When silver hexathiohypodiphosphate (space group No. 14) is calculated with r²SCAN, the density-of-states mass of conduction electrons is 1.9 m₀, the Nc at 300 K is 6.6e+19 cm⁻³, the CB1–CB2 separation is 0.00 eV, the hole effective mass is 5.0 m₀, the DOS effective mass m*_DOS (holes) is 7.2 m₀ and the Nv at 300 K is 4.9e+20 cm⁻³.
When NaCo(SO₄)F·2H₂O (space group No. 11) is calculated with r²SCAN+U, the density-of-states mass of conduction electrons is 42 m₀, the Nc at 300 K is 6.7e+21 cm⁻³, the ΔE to next CB (same spin) is 0.00 eV, the hole effective mass is 29 m₀, the DOS effective mass m*_DOS (holes) is 19 m₀ and the Nv at 300 K is 2e+21 cm⁻³.
When CaPbCu₂F₈ (space group No. 82) is calculated with r²SCAN, the density-of-states mass of conduction electrons is 11 m₀, the Nc at 300 K is 9.6e+20 cm⁻³, the ΔE to next CB (same spin) is 3.48 eV, the spin splitting between the conduction band edges is 0.04 eV, the hole effective mass is 4.0 m₀ and the DOS effective mass m*_DOS (holes) is 7.4 m₀.
We ran r²SCAN+rVV10 on Ba₂GeSe₂S₂ (space group No. 11) and found that its density-of-states mass of conduction electrons is 0.68 m₀, its Nc at 300 K is 1.4e+19 cm⁻³, its CB1–CB2 separation is 0.53 eV, its hole effective mass is 0.88 m₀, its DOS effective mass m*_DOS (holes) is 1.3 m₀ and its Nv at 300 K is 3.6e+19 cm⁻³.